Calculated properties

MACE-MPA-0 (machine-learned potential) predicts that the (11-20) surface of hexagonal B2 Tb1 in P6/mmm (d_slab = 8.0 Å) has an E_surf of 1.76 J m⁻².
DFT-PBEsol predicts that the (1 0 1) surface of tetragonal Co4 Ru1 Zr5 in P4/mmm (d_slab = 9.3 Å) has an E_surf of 2.46 J m⁻².